First-principles data

According to DD-PBE0 on HSE06 geometries, a F_{O}-F_{O} pair in ferroelectric orthorhombic HfO2 (charge -1, spin 1/2, on the O site with 3 Hf at a mean 2.10 Å and the O site with 4 Hf at a mean 2.18 Å, about C1 symmetry, nucleus: Hf with 6 O at 2.07 to 2.42 Å, with the most spin) (remark: hardly checked against measurements for such a metal; this charge is never the stable one; the electron may be partly the host's own; the orbital term is left out, and may be large; the isotropic part lacks core polarization) has a ¹⁷⁷Hf isotropic hyperfine parameter a_iso of -2.79 MHz and a ¹⁷⁷Hf dipolar HFC A_dip (A∥ = A_iso + 2A_dip) of 4.41 MHz.

At the DD-PBE0 on HSE06 geometries level, a N_{O}-Ga_{Hf} pair in HfZrO4 in Pc, #7 (polar orthorhombic phase, Hf and Zr in alternate (001) planes, charge -1, spin 1/2, on the O site with 2 Hf and 1 Zr at a mean 2.11 Å, about C1 symmetry, nucleus: Hf with 6 O at 2.03 to 2.29 Å and 1 N at 2.22 Å, 2.22 Å from the atom with the most spin) (remark: this charge is never the stable one; the isotropic part lacks core polarization) shows a ¹⁷⁷Hf isotropic hyperfine parameter a_iso of -19.3 MHz and a ¹⁷⁷Hf dipolar HFC A_dip (A∥ = A_iso + 2A_dip) of -0.74 MHz.

At the r2SCAN on HSE06 geometries level, a F_{O}-Al_{Si} pair in zircon-type HfSiO4 (charge -1, spin 1/2, about Cs symmetry, nucleus: Hf with 7 O at 2.14 to 2.32 Å and 1 F at 2.23 Å, with the most spin) (remark: hardly checked against measurements for such a metal; this charge is never the stable one; the orbital term is left out, and may be large; the isotropic part lacks core polarization) shows a ¹⁷⁷Hf isotropic hyperfine parameter a_iso of -132 MHz and a ¹⁷⁷Hf dipolar HFC A_dip (A∥ = A_iso + 2A_dip) of -14.7 MHz.